Calculations on an O atom (bonded to 1 In, 1 Ga and 2 Zn; 2.62 Å from the defect) at interstitial H (charge -1; as H on metal; nearest metals Zn at 1.7 Å, Ga at 1.8 Å, Zn at 2.7 Å, Ga at 2.9 Å and Zn at 3.0 Å) in InGaZnO₄ with an amorphous structure with HSE06 on r2SCAN geometries (remark: such values missed their lab check; a learned potential made the glass; usually not the lowest form at this charge) yield a ¹⁷O C_Q of 2.57 MHz.